Calculated properties

A neutral vacant oxygen site (next to 3 Cd and 1 Zn) in cadmium zinc oxide (CdZn2O3) in P6_3mc, hexagonal (48 atoms per supercell, pure elements as reference) was studied in MACE-MPA-0 (machine-learned potential), where its E_f equals 2.5 eV.
Within PW91, the neutral hydrogen interstitial in Na2Se5Si2 in Cmcm, orthorhombic (36 atoms per supercell, pure elements as reference) (remark: doubtful: it includes the strain energy of another functional's geometry) is found to have an E_f of 2.2 eV.
Within MACE-MPA-0 (machine-learned potential), a neutral vacant aluminum site (14-fold site) in intermetallic YFe4Al8 in I4/mmm, tetragonal (26 atoms per supercell, pure elements as reference) is found to have an E_f of 2.0 eV.
Within PBE, a neutral vacant cadmium site (next to 3 S and 1 Se) in CdSSeZn in P3m1, trigonal (32 atoms per supercell, pure elements as reference) (remark: doubtful) is found to have an E_f of 3.3 eV.